Calculated properties

Sr$_2$C$_3$ in I-43d, cubic by GGA-PBEsol -> net moment 0.00 μB/atom